{"formula": "hexagonal Be(10-11)/tetragonal Ca4As2O(101), fit 3", "xc": "r2SCAN+rVV10", "remark": "this method failed a lab check: work of separation", "work of separation [J/m²]": 1.46}
{"formula": "cubic ScPt3(100)/cubic Y3Al5O12(100)", "xc": "r2SCAN+rVV10", "shortest distance across [Å]": 2.07, "interface dipole [eV]": 1.14}
{"formula": "antiperovskite Ti3InN(100)/fcc Cu(111), fit 2", "xc": "r2SCAN+rVV10", "work of separation [J/m²]": 2.82, "shortest distance across [Å]": 2.11, "contact potential [eV]": -1.20}
{"formula": "cubic CdS(110)/marcasite-type OsSb2(010)", "xc": "r2SCAN+rVV10", "work of separation [J/m²]": 0.986, "shortest distance across [Å]": 2.55, "interface dipole [eV]": 0.0700}
{"formula": "trigonal ZrTe2(0001)/orthorhombic BaGeO3(001)", "xc": "r2SCAN+rVV10", "shortest distance across [Å]": 3.08, "interface dipole [eV]": 0.478}
{"formula": "1L SnS2 in contact with HfN(100)", "xc": "r2SCAN+rVV10 with HSE06 band edges", "remark": "the sheet didn't stay whole; this method failed a lab check: a barrier's change between two contacts, against spectra", "electron barrier [eV]": 0.267, "hole barrier [eV]": 2.20}
{"formula": "Pmc21 AlGaN2(100) [wurtzite (11-20)] on Pbcn CaNb2O6(010)", "xc": "r2SCAN+rVV10 with HSE06 band edges", "valence offset (film less substrate) [eV]": 1.52, "conduction offset (film less substrate) [eV]": 0.621}
{"formula": "cubic Mg2Sn(111)/cubic Ge(111)", "xc": "r2SCAN+rVV10 with HSE06 band edges", "valence offset (film less substrate) [eV]": 0.0364, "conduction offset (film less substrate) [eV]": -0.594}
{"formula": "Sc2Ge", "sg": "Pnma", "xc": "DFT-r2SCAN", "net moment [μB per atom]": 0.00}
{"formula": "P-3m1 Sc2C(0001) on C2/m Y2Si2O7(110)", "xc": "r2SCAN+rVV10 with HSE06 band edges", "remark": "this method failed a lab check: a barrier's change between two metals on one substrate", "electron barrier [eV]": 0.843, "hole barrier [eV]": 5.77}
{"formula": "orthorhombic KAuO2(011)/monoclinic HfSe3(001)", "xc": "r2SCAN+rVV10 with HSE06 band edges", "valence offset (film less substrate) [eV]": -0.599, "conduction offset (film less substrate) [eV]": 1.47}
{"formula": "GaGeSe", "sg": "R-3m", "xc": "DFT-HSE06", "least vertical distance from the electrons' band to the next, near its edge, in HSE06, up to 5 eV [eV]": 1.02}
{"formula": "NaCl-type BiLa", "xc": "r2SCAN+rVV10", "volume [Å³ per atom]": 36.4}
{"formula": "P63/mmc Cr2AlC(0001) on Cmc21 Gd3GaO6(110)", "xc": "r2SCAN+rVV10 with HSE06 band edges", "remark": "this method failed a lab check: a barrier's change between two metals on one substrate; 4f levels left out", "electron barrier [eV]": 2.16, "hole barrier [eV]": 3.16}
{"formula": "C2/m Al2O3(100) on Pbam PbZrO3(001)", "xc": "r2SCAN+rVV10", "work of separation [J/m²]": 1.90, "shortest distance across [Å]": 1.87, "interface dipole [eV]": 1.27}
{"formula": "P63/mmc Er(0001) on P42/nmc HfO2(101)", "xc": "r2SCAN+rVV10 with HSE06 band edges", "remark": "this method failed a lab check: a barrier's change between two metals on one substrate; 4f levels left out", "electron barrier [eV]": 1.46, "hole barrier [eV]": 4.85}
{"formula": "rock-salt LuN(100)/orthorhombic InGaN2(010) [wurtzite (10-10)]", "xc": "r2SCAN+rVV10", "work of separation [J/m²]": 1.40, "shortest distance across [Å]": 2.30, "interface dipole [eV]": -0.869}
{"formula": "Sr2YO3", "sg": "Immm", "case": "partner: Mg(0001), face: (1 1 0)", "xc": "DFT-r2SCAN", "work of adhesion to Mg(0001) by r2SCAN [J/m²]": 1.09}
{"formula": "monolayer WSi2N4 on graphite", "xc": "r2SCAN+rVV10 with HSE06 band edges", "remark": "this method failed a lab check: a barrier's change between two contacts, against spectra", "electron barrier [eV]": 1.60, "hole barrier [eV]": 1.10}
{"formula": "cubic CoSi(110)/monoclinic Nb2Se3(10-1)", "xc": "r2SCAN+rVV10", "work of separation [J/m²]": 0.588, "shortest distance across [Å]": 2.39, "contact potential [eV]": 0.199}
{"formula": "Fe5Si3–Si(110) interface", "xc": "r2SCAN with HSE06 band edges", "electron barrier [eV]": 0.437, "hole barrier [eV]": 0.682}
{"formula": "Tm–GaSb(110) interface", "xc": "r2SCAN with HSE06 band edges", "remark": "this method failed a lab check: a barrier's change between two contacts on one III–V crystal; this method failed a lab check: a barrier's change between two nitrides or other such compounds on Si or Ge; 4f levels left out", "electron barrier [eV]": 0.203, "hole barrier [eV]": 0.335}
{"formula": "rhombohedral Cs2O(0001)/trigonal HfSe2(0001)", "xc": "r2SCAN+rVV10", "work of separation [J/m²]": 0.512, "shortest distance across [Å]": 3.48, "interface dipole [eV]": -3.40}
{"formula": "tetragonal MgF2(110)/cubic InAs(110)", "xc": "r2SCAN+rVV10", "work of separation [J/m²]": 0.295, "shortest distance across [Å]": 2.42, "interface dipole [eV]": -0.145}